First-principles data

With HSE, we obtain for Te<sub>O</sub> in m-ZrO<sub>2</sub> (charge +1, spin 1/2, on the O site with 3 Zr at a mean 2.09 Å, about C1 symmetry, nucleus: O with 3 Zr at 2.05 to 2.31 Å, 2.64 Å from the atom with the most spin) (remark: this charge is never the stable one) a ¹⁷O HFC principal value A<sub>ii</sub> (lowest in magnitude) of -6.26 MHz, a ¹⁷O principal hyperfine coupling constant (middle by magnitude) of -6.37 MHz, a principal component of A(¹⁷O) with the largest absolute value of -50.6 MHz and a core contribution to the ¹⁷O Fermi contact term of 12.5 MHz.